Calculated properties

wurtzite Al0.67Sc0.33N(0001) capacitor with short-circuited Mo(110) electrodes, 8 cation planes thick, ordered alloy with zigzag chains of the rarer cation, bcc Mo strained to fit the film, abrupt single-domain model, with 1/3 N added for each outermost cation at its top interface, polarized away from the top interface, at the interface that the polarization points away from by r²SCAN+rVV10 (remark: not checked against measurements; an electrode reconstructed) → areal density of contacts from the film's Sc to the electrode's Mo 14.5 per nm², shortest length of contacts from the film's Sc to the electrode's Mo 2.79 Å, mean length of contacts from the film's Sc to the electrode's Mo 3.22 Å